First-principles data

| Compound | Symmetry | Case | Theory | Remark | Result |
|---|---|---|---|---|---|
| bare W(110) | - | C atom (bonded to H, 2 C and Ru; one of 4 alike) of intact adsorbed Ru(EtCp)2, coverage 0.88 per nm² | r²SCAN ΔSCF on r²SCAN+rVV10 geometries | not checked against measurements; partly dissociated, with a bond stretched by over 18% | initial-state part of the C 1s shift (relative to C bonded to H, 2 C and Ru in gaseous Ru(EtCp)2, a mean over 4 such atoms, after adding the adsorbate-free surface's work function) 1.72 eV |
| uncovered (100) face of copper | - | C atom (in C6H16NSi; bonded to 3 H and C; one of 4 alike) of reacted SiH3(NiPr2) (split into C6H16NSi (on Cu) and H (on Cu)), at a coverage of 0.99/nm² | r²SCAN ΔSCF on r²SCAN+rVV10 geometries | not checked against measurements; other products may be lower | C 1s BE shift due to initial-state effects (reference: C attached to 3 H and one other C in an isolated SiH3(NiPr2) molecule, after addition of the work function of the surface without adsorbate) 0.58 eV |
| monoclinic HfO2 | P21/c | Y dopant on a Hf site paired with a C dopant on an O site, charge +3, on the O site with 3 Hf at 2.04 to 2.14 Å, atom: C with 2 O at 1.29 to 1.30 Å, 1 Hf at 2.27 Å and 1 Y at 2.70 Å, part of the defect | r²SCAN ΔSCF | such values missed their lab check | initial-state C 1s binding-energy shift with respect to the C interstitial with charge +4 -2.76 eV |
| clean Cu2O(111) slab | - | C atom (in CH3; bonded to 3 H, and to O of the surface; one of 2 alike) of reacted AlMe3 (split into CH3Al (on O), CH3 (on O) and CH3CuO (with CuO from the slab, with no bond to the surface)), at a coverage of 0.81/nm² | r²SCAN ΔSCF on r²SCAN+rVV10 geometries | not checked against measurements; another termination may be more stable; the surface is metastable, as it has a lower form; includes a rearrangement of the slab; other products may be lower | initial-state shift ΔE_init(C 1s) relative to C bonded to 3 H and Al in a free AlMe3 molecule 2.95 eV |